Simulation summary

DFT-PBEsol run on Sc₂LiNaTe₄ [I4̄, No. 82], cell parameters taken from NaLiGa₂Te₄ finished: computed Eg^dir = 2.019 eV
r2SCAN+rVV10 run on Sc₄SnTe₇ [P3̄m1, No. 164] finished: lattice parameter a = 4.180 Å, unit-cell edge length c = 24.12 Å, density ρ = 5.422 g/cm3, average nearest-neighbour interatomic distance = 2.919 Å
DFT-r2SCAN run on BiInBa₂O₆ [Fm3̄m, No. 225] finished: E_form = -2.17 eV atom⁻¹
DFT-r2SCAN run on rhombohedral lanthanum gallium oxide (remark: without LO-TO splitting) finished: highest optical phonon frequency at Γ = 719 cm-1
DFT-PBEsol run on Au₃VNb₃ [P6̄m2, No. 187] (remark: not the ground state) finished: average volume per atom = 17.1 A^3/atom
revTPSS run on PbAl2S4 [I422] finished: computed electronic band gap = 2.29 eV
DFT-PBEsol run on Ag₂CaSe₂ [P3̄m1, No. 164] finished: elastic stiffness coefficient c13 = 42.51 GPa, elastic stiffness coefficient c33 = 89.62 GPa, elastic stiffness coefficient c44 = 25.61 GPa, ν_VRH = 0.324, isotropic aggregate VP = 3.876 km s⁻¹, polycrystalline transverse sound velocity = 1.977 km s⁻¹
MACE-MPA-0 (machine-learned potential) run on TlPtTiLi [F4̄3m, No. 216] (remark: without LO-TO splitting) finished: highest optical phonon frequency at Γ = 376 cm-1
PET-OMat-S (machine-learned potential) run on CuPtW [P4/nmm, No. 129] (remark: without LO-TO splitting) finished: highest optical phonon frequency at Γ = 220 cm-1
DFT-r2SCAN run on TlIrNbLi [F4̄3m, No. 216] finished: lattice thermal conductivity at 300 K, averaged over x, y and z = 6.059 W/mK, isotopically pure lattice thermal conductivity κ_pure at 300 K, averaged over x, y and z = 6.134 W/mK
MACE-MPA-0 (machine-learned potential) run on YCuSe2 [R-3m] finished: lowest zone-center optical phonon frequency (negative if imaginary) = 62.19 cm-1
MS0 run on GaIn₂YN₄ [P3m1, No. 156] finished: electron band mass = 0.13 m₀